First-principles data

HSE12 predicts that ordered Cd0.5Zn0.5Te(110) surface (space group Pmc21) (11.5 Å slab) (remark: doubtful: it includes the strain energy of another functional's geometry) has a surface energy of 0.2 J/m².
vdW-DF-cx gives Mg3Te2Se (space group Immm) an elastic Debye temperature of 322.4 K.
PBEsol gives BaAg4As2 (barium silver arsenide) (space group P42/mnm) a density of states within about 0.4 eV of the Fermi level of 0.260 states/eV per atom.
r2SCAN gives intermetallic Ca2LaIr (space group Pnma) a volume of 31 Å³ per atom.
r2SCAN+rVV10 gives a neutral Ge vacancy (site 1 of 2) in Al2Ge2O7 (space group P21/m) (44-atom cell, from the pure elements) (remark: doubtful) a formation energy of 9.0 eV.
r2SCAN predicts that a neutral missing Ge atom (4-fold site) in Ca2CuZn4Ge3 (calcium copper zinc germanide) (space group P-4m2) (30 atoms per supercell) has a density of states within about 0.4 eV of the Fermi level of 0.315 states/eV per atom.
rev-vdW-DF2 predicts that a neutral B interstitial in NaBa2Ta3O9 (space group P-3m1) (30-atom cell, from the pure elements) (remark: doubtful: it includes the strain energy of another functional's geometry) has a formation energy of 4.0 eV.
r2SCAN gives Pb2CdSeTe2(110) surface (space group C2/m) (8.3 Å slab) an ionization energy of 5.0 eV.